First-principles data

When the (100) facet of Ga3Hf2 [#43] (top layer HfGa, then Ga) is calculated with DFT (r2SCAN), the out-of-plane displacement of outer hafnium atoms (positive away from the slab centre) is -0.17 Å and the out-of-plane displacement of outer gallium atoms (positive away from the slab centre) is 0.05 Å. When strontium nickel molybdate (Sr2NiMoO6) [#87] is calculated with r2SCAN+U, the magnetization M is 0.0 μ_B/atom. We ran DFT (r2SCAN) on the (011) facet of N2ScZr2 [#71] (top layer Zr, then N) and found that its work function φ is 3.6 eV. When the point defect V_Al in chalcopyrite AlAs2In [#122] is calculated with r2SCAN+rVV10 with HSE06 band edges (remark: further charges may be stable), the (2−/+) defect level above the top of the valence band is 0.81 eV, the (2−/+) defect level below the bottom of the conduction band is 0.82 eV, the (3−/2−) defect level above the top of the valence band is 1.17 eV and the (3−/2−) defect level below the bottom of the conduction band is 0.47 eV. When the point defect Li_i in monoclinic tungstia [#14] is calculated with r2SCAN with HSE06 band edges, the (0/+) defect level above the top of the valence band is 2.90 eV and the (0/+) defect level below the bottom of the conduction band is 0.00 eV. When the (100) facet of CdMg2Se2Te [#36] (top layer MgSe, then MgSe, from the bulk band edges) is calculated with hybrid DFT (HSE06), the CBM depth below vacuum is 3.7 eV. We ran hybrid DFT (HSE06) on O_i–P_C in 4H-carborundum (remark: P_C–O_i(+1) is lower with its parts further apart; at or just beyond a band edge in HSE06) and found that its (+/3+) defect level above the top of the valence band is -0.01 eV and its (+/3+) defect level below the bottom of the conduction band is 3.15 eV. When Zr_Hf–Ta_Hf in ferroelectric orthorhombic hafnium(IV) oxide is calculated with hybrid DFT (HSE06) (remark: some electrons of Ta_Hf–Zr_Hf(-5) may be the host's own; Ta_Hf–Zr_Hf(-5) may not be converged; shallow levels aren't counted), the lowest charge at which the defect is stable is -5 e. When V on Cd's site in Cd4BeSe5 [I-4] is calculated with hybrid DFT (HSE06), the (0/+) defect level above the top of the valence band is 1.18 eV and the (0/+) defect level below the bottom of the conduction band is 0.79 eV. When a random mixed crystal of Cu2CdSiSe2.5S1.5 [#31] is calculated with DFT (r2SCAN), the heat of formation is -0.5 eV per atom. When the point defect N_S in orthorhombic lanthanum disulphide (Wyckoff position 4c at (0.1, 0.25, 0.66), growth conditions giving the defect its lowest formation energy) is calculated with r2SCAN with HSE06 band edges, the formation energy (EF = Eg/2) is 3.00 eV. We ran r2SCAN+rVV10 on the (010) surface of CoC4N2H4Cl2 [Cmmm] (ending in 2 H over Cl) and found that its out-of-plane displacement of outer hydrogen atoms (positive away from the slab centre) is -0.01 Å. When the (11-20) facet of CaMnO6Sr3 [#167] (top layer 2 Sr, then 2 O, from the bulk band edges) is calculated with r2SCAN+U, the CBM depth below vacuum is 0.9 eV. We ran hybrid DFT (HSE06) on the (012) surface of C9H10AgNO2 [P21] (ending in H (out of CNH3) over H, C (out of CH2), C, 2 H, H (out of CH4), C, OH, ONH, half a plane of C, Ag2C2 (out of Ag2C3H2), C2O, CH, CNH2 (out of CNH3) and 2 H, from the bulk band edges) and found that its ionization potential (IP) is 5.9 eV. When the point defect V_Sb in BO3SbSr3 [#194] (growth conditions giving the lowest defect formation energy) is calculated with r2SCAN with HSE06 band edges, the E_form at the VBM (q = +2) is -0.80 eV, the E_form at the VBM (q = +1) is 0.03 eV, the E_form at the VBM (q = 0) is 2.44 eV and the E_form at the VBM (q = -1) is 5.21 eV. We ran r2SCAN with HSE06 band edges on the point defect P_Si in hafnon (hafnium(IV) silicate) (remark: further charges may be stable) and found that its (−/+) defect level above the top of the valence band is 5.62 eV and its (−/+) defect level below the bottom of the conduction band is 1.62 eV. We ran r2SCAN with HSE06 band edges on the point defect P_Si in Cu2MgSe3SiTe [#8] (growth conditions giving the lowest defect formation energy) and found that its E_form at the VBM (q = +1) is 1.03 eV, its E_form at the VBM (q = 0) is 1.95 eV, its E_form at the VBM (q = -1) is 3.22 eV and its E_form at the VBM (q = -2) is 5.35 eV. When Al22Mg7O40 [#8] is calculated with DFT (r2SCAN), the energy above the convex hull is 41 meV per atom, the cohesive energy of the solid is 6.19 eV per atom and the calculated density is 3.61 g/cc. We ran DFT (r2SCAN) on an electron trapped by its own lattice distortion in GeO6Ta2 [#9] and found that its E_trap is 0.18 eV, its level depth from the CBM (E_CBM − E) is 0.93 eV and its distortion energy E_dist is 0.75 eV. When the (101) facet of calcium dichloride (CaCl2) [#136] (top layer Cl, then Ca) is calculated with r2SCAN+rVV10, the out-of-plane displacement of outer chlorine atoms (positive away from the slab centre) is -0.08 Å. We ran DFT (r2SCAN) on the (100) surface of Al2SeO6 [Pnnm] (ending in 2 O over O) and found that its occupied surface-state level above the bulk VBM is 0.47 eV and its isotropic surface stress f (tensile positive) is -0.6 N/m. We ran DFT (r2SCAN) on Cl on Te's site next to interstitial H in zinc-blende CdTe [F-43m] and found that its binding energy of the complex (isolated defects minus complex) for (Cl_Te-H_i)[2+] formed from Cl_Te[+] + H_i[+] is -0.33 eV and its binding energy of the complex (isolated defects minus complex) for (Cl_Te-H_i)[0] formed from Cl_Te[+] + H_i[−] is 1.14 eV. When the point defect O_i in aluminum(III) oxide (Al2O3) [#33] is calculated with r2SCAN with HSE06 band edges (remark: further charges may be stable), the zero-phonon line (ZPL) for hole capture at q = -1 is 3.92 eV, the dFC (hole capture, initial charge state -1) is 2.68 eV, the average phonon energy for hole capture in charge state -1 is 45 meV, the lower bound on the Huang–Rhys factor S for hole capture in charge state -1 is 59.4, the classical barrier ΔEb for non-radiative hole capture in the -1 charge state is 0.14 eV and the photoluminescence peak energy for radiative recombination of a valence-band hole with the defect in charge state -1 is 1.24 eV. We ran DFT (r2SCAN) on the (021) surface of LaPdIn2 [Cmcm] (ending in La over In) and found that its surface energy is 0.9 J/m².